Calculated properties

Crystal	Symmetry	System	Method	Remark	Highest zone-center phonon frequency [cm-1]
tetragonal CaCl₂I₂Rb₂	No. 139	-	DFT-PBEsol	without LO-TO splitting	281
monoclinic As₂BaIn₄	No. 12	-	PET-OMAD-S (machine-learned potential)	without LO-TO splitting	173
rhombohedral Eu₄In₃Mg	No. 166	-	PET-OMat-S (machine-learned potential)	without LO-TO splitting	158
hexagonal Al₃Co₂Ti₃	No. 189	-	EAM (force field)	doubtful: it relaxed to a cell whose proportions differ from the given one's by over 8%; without LO-TO splitting	280
FIPb	-	free-standing 2D crystal, uniaxially strained in-plane by +2%, normal to a shortest lattice vector	DFT-PBEsol	without LO-TO splitting	326
trigonal Ca₃O₉TaTi₂	No. 164	-	MACE-MPA-0 (machine-learned potential)	without LO-TO splitting	793
SnPb4S2Te3	I4mm	-	PET-OMAD-S (machine-learned potential)	without LO-TO splitting	185
hexagonal AuGaU	No. 194	-	DFT-r2SCAN	without LO-TO splitting	162
CsRbNiH4	I-4m2	-	DFT-PBEsol	without LO-TO splitting	1845
orthorhombic Ba₃SSi	No. 74	-	MACE-MPA-0+D3(BJ) (machine-learned potential)	without LO-TO splitting	243
VRuFePt	Pmmm	-	MACE-MPA-0 (machine-learned potential)	without LO-TO splitting	199
tetragonal AgLiNa₂O₂	No. 139	-	MACE-MPA-0 (machine-learned potential)	without LO-TO splitting	731
tetragonal LiS₂TlZn	No. 119	-	AM05	without LO-TO splitting	460
orthorhombic Pt₅Rh	No. 65	-	HSEsol	without LO-TO splitting	211
Sr2Ir4InGe3	P-4m2	-	PET-OMat-S (machine-learned potential)	without LO-TO splitting	247
hexagonal AlGeMn₆	No. 187	-	MACE-MPA-0 (machine-learned potential)	not the ground state; without LO-TO splitting	295